DFT results

formula & case & method & remark & distance from B to the nearest host atom [Å] & coordination number of B \\
\hline
an extra B atom in amorphous Ru50Ta50 & mean over cells, at the most stable site & r²SCAN & a learned potential made the glass & 2.09 & 8 \\